Calculated properties

Crystal, Symmetry, experiment, Theory, Result
AlB2-type vanadium diboride, -, Debye temperature 880 K, PET-OMat-S (machine-learned potential), C44 210.9 GPa; νH 0.170; polycrystalline longitudinal sound velocity 10.70 km/s; transverse acoustic velocity vT in polycrystalline form 6.748 km/s; θD from the mean sound velocity 1112 K
GaAl₂N₃, #139, -, PET-OMAD-S (machine-learned potential), C44 249.5 GPa; νH 0.208; polycrystalline longitudinal sound velocity 9.688 km/s; transverse acoustic velocity vT in polycrystalline form 5.883 km/s; θD from the mean sound velocity 941.8 K
Pb2ZnSe2Te, I4/mmm, -, PET-MAD-S 1.6 (machine-learned potential), C44 5.77 GPa; νH 0.339
CsCl-type RuTi, -, -, DFT-r2SCAN, C44 92.99 GPa; orientationally averaged unscreened plasma frequency 4.695 eV; ρ0λ averaged over transport directions 16.66 10⁻¹⁶ Ω m²; νH 0.280; polycrystalline longitudinal sound velocity 6.725 km/s; transverse acoustic velocity vT in polycrystalline form 3.720 km/s